Calculated properties

- BaPtSi3 in I4mm: rVV10 D(E) averaged from about 0.4 eV below to about 0.4 eV above EF 0.331 states/eV per atom
- RuCuAl12 in Amm2, Ga_{Al} (next to 9 Al and 2 Ru), 1 in 48: PBE D(E) averaged from about 0.4 eV below to about 0.4 eV above EF 0.412 states/eV per atom
- RuPt in P4/mmm, Pd_{Pt}, under -1.6% of biaxial strain in the (001) plane, 25% Pd: PBEsol D(E) averaged from about 0.4 eV below to about 0.4 eV above EF 1.330 states/eV per atom
- WGe2SiO8 in Immm, N_{O} (next to 2 Ge and 1 W), 12.5% N: PBE (remark: doubtful) D(E) averaged from about 0.4 eV below to about 0.4 eV above EF 0.207 states/eV per atom
- ordered Sn0.5Ge0.5 in Pmma, neutral V_{Sn}, 32-atom cell: PBEsol D(E) averaged from about 0.4 eV below to about 0.4 eV above EF 0.237 states/eV per atom
- Hf2ZrTaO8 in Amm2, neutral O vacancy (site 6 of 6), 24-atom cell: PBEsol (remark: doubtful) D(E) averaged from about 0.4 eV below to about 0.4 eV above EF 0.226 states/eV per atom
- MgZn2-type ScRu2, neutral V_{Ru} (site 2 of 2), 36-atom cell: vdW-DF-cx D(E) averaged from about 0.4 eV below to about 0.4 eV above EF 1.061 states/eV per atom
- Ti3VAl2C2 in P3m1, Mn substituting for Ti (site 3 of 3), 1 in 12: PBEsol D(E) averaged from about 0.4 eV below to about 0.4 eV above EF 0.477 states/eV per atom, degree of spin polarisation around EF -0.59 %, total spin magnetic moment of the cell 0.990 μ_B, largest on-site spin moment 0.985 μ_B
- RuO2 in P42/mnm, P substituting for O, 1 in 16: r²SCAN D(E) averaged from about 0.4 eV below to about 0.4 eV above EF 0.592 states/eV per atom
- NbW2Mo2 in I4mm: LDA D(E) averaged from about 0.4 eV below to about 0.4 eV above EF 0.462 states/eV per atom
- ordered Hf0.5Zr0.5Se1.5Te0.5 in P3m1, S_{Te}, 1 in 4: r²SCAN+D3(BJ) (remark: doubtful: the average over energy may be far from the value at the Fermi level itself, and can even change the other way) D(E) averaged from about 0.4 eV below to about 0.4 eV above EF 0.114 states/eV per atom
- ordered W0.375Mo0.625N in P3m1: PBE D(E) averaged from about 0.4 eV below to about 0.4 eV above EF 0.387 states/eV per atom
- Zr2Ge2PCl in P4mm: AM05 (remark: doubtful) D(E) averaged from about 0.4 eV below to about 0.4 eV above EF 0.232 states/eV per atom
- ordered ThAs0.75P0.25 in Im-3m: PBEsol D(E) averaged from about 0.4 eV below to about 0.4 eV above EF 0.704 states/eV per atom, Hill shear modulus 47.67 GPa, E_Hill 124.7 GPa, largest normal-mode wavenumber at the simulation cell's Brillouin-zone center 186.9 1/cm, polycrystalline Poisson's ratio ν (Hill average) 0.308, longitudinal acoustic velocity (polycrystalline average) 4.006 km/s
- rocksalt ScP in Fm-3m, neutral H_{i}, 32-atom cell: PBE D(E) averaged from about 0.4 eV below to about 0.4 eV above EF 0.148 states/eV per atom
- CdSn3O4, Ag substituting for Sn (site 2 of 2) in a sheet, 16.7% Ag: PBE+D3(BJ) D(E) averaged from about 0.4 eV below to about 0.4 eV above EF 0.274 states/eV per atom
- Pt2Al3 in P-3m1, neutral V_{Pt}, 30-atom cell: PBEsol D(E) averaged from about 0.4 eV below to about 0.4 eV above EF 0.226 states/eV per atom
- TaSiC2 in P3m1, V substituting for Ta (site 1 of 3), 16.7% V: r²SCAN D(E) averaged from about 0.4 eV below to about 0.4 eV above EF 0.297 states/eV per atom
- Cs3Y3N2 in P-62m, S_{N}, 1 in 6: LAK D(E) averaged from about 0.4 eV below to about 0.4 eV above EF 0.893 states/eV per atom
- NbGa3 in Fmmm: r²SCAN D(E) averaged from about 0.4 eV below to about 0.4 eV above EF 0.166 states/eV per atom
- Ti in Cmcm: PBE+SOC D(E) averaged from about 0.4 eV below to about 0.4 eV above EF 1.188 states/eV per atom
- Pt4S2Se3Te3 in P3m1, Sb substituting for Te (site 2 of 3), 1 in 9: PBEsol D(E) averaged from about 0.4 eV below to about 0.4 eV above EF 0.308 states/eV per atom
- TaVC2 in Pmm2: PBEsol D(E) averaged from about 0.4 eV below to about 0.4 eV above EF 0.854 states/eV per atom, largest on-site spin moment 0.000 μ_B
- Be2YN2Br in P-6m2: LAK (remark: doubtful) D(E) averaged from about 0.4 eV below to about 0.4 eV above EF 0.194 states/eV per atom
- ordered In0.5Ga0.5Te in P4/mmm, Pb_{In}, 25% Pb: r²SCAN D(E) averaged from about 0.4 eV below to about 0.4 eV above EF 0.401 states/eV per atom
- Ta2W2C3N in Fmm2: WC (remark: doubtful) D(E) averaged from about 0.4 eV below to about 0.4 eV above EF 0.340 states/eV per atom
- ordered Ge0.5Si4.5C2 in Cm, P_{Si} (site 4 of 9), 1 in 18: r²SCAN D(E) averaged from about 0.4 eV below to about 0.4 eV above EF 0.132 states/eV per atom
- ordered Hf0.5Ti0.5N in C2, Bi_{Hf} (site 3 of 3), 11.1% Bi: PBEsol D(E) averaged from about 0.4 eV below to about 0.4 eV above EF 0.403 states/eV per atom
- Cu2HfP2 in P-3m1, neutral Cu interstitial, 30-atom cell: PBEsol D(E) averaged from about 0.4 eV below to about 0.4 eV above EF 0.188 states/eV per atom
- ordered RuGe0.2Si0.8 in R-3m: PBE D(E) averaged from about 0.4 eV below to about 0.4 eV above EF 0.187 states/eV per atom
- RhIrO4 in Cmmm, neutral V_{O} (next to 1 Ir and 2 Rh), 24-atom cell: PBE D(E) averaged from about 0.4 eV below to about 0.4 eV above EF 0.557 states/eV per atom
- Ag3O4 in P2_1/c: PBEsol (remark: doubtful) D(E) averaged from about 0.4 eV below to about 0.4 eV above EF 0.411 states/eV per atom